Formula; Case; Method; Remark; Result
amorphous-phase Zr2Al2O7; one H2 molecule, most favorable site in one cell, center to nearest glass atom 2.57 Å before insertion, shortest contact after insertion 2.24 Å for H–O, no thermal motion; r2SCAN+rVV10; "a learned potential made the glass; for the intact gas, which may also react with the glass"; "highest harmonic vibrational wavenumber of the guest in the rigid glass 4270 cm^-1; 2nd highest harmonic frequency of the guest (host atoms fixed) 630 cm^-1; 3rd highest guest harmonic frequency in the frozen-host approximation 550 cm^-1; 4th highest harmonic vibrational wavenumber of the guest in the rigid glass 470 cm^-1; 5th highest harmonic vibrational wavenumber of the guest in the rigid glass 340 cm^-1; 6th highest harmonic vibrational wavenumber of the guest in the rigid glass 290 cm^-1"
amorphous-phase GeSe2; one He atom, transition state at a single cell's bottleneck: centre to nearest atom of the empty glass 2.31 Å, shortest guest–glass separation He···Se 2.67 Å; r2SCAN+rVV10; a learned potential made the glass; "highest harmonic vibrational wavenumber of the guest in the rigid glass 420 cm^-1; 2nd highest harmonic frequency of the guest (host atoms fixed) 220 cm^-1"